trigonal HfSSe [#156] by HISS+SOC -> computed bandgap 1.00 eV
Sr3AsFBr2 [P4/mmm] by r2SCAN -> mass per unit volume 3.770 g/cm^3, mean distance to the closest neighbouring atom 3.003 angstrom, cell length a 6.006 angstrom, cell parameter along the c axis 6.308 angstrom, average nearest-neighbor distance at the 4-coordinate F site 3.003 angstrom
HfAgCu4 [F-43m] by PBEsol -> computed bandgap 0.00 eV
tetragonal MgScNO [#123], at 12 GPa by WC -> volume 9.9 Å3/atom
rhombohedral ScGaN2 [#166], +2% uniaxial strain along [0001], other dimensions held by r2SCAN+rVV10 -> computed lowest direct bandgap 3.180 eV
rhombohedral In3AlP3Bi [#160] by MN15-L -> computed bandgap 0.36 eV
K2CaCdP2 [P-4m2] by PET-OMat-S (machine-learned potential) -> enthalpy of formation -0.63 eV/atom
tetragonal Na2BaSiTe4 [#121], on the lattice of Na2BaSiSe4 by HSE06 -> computed lowest direct bandgap 1.425 eV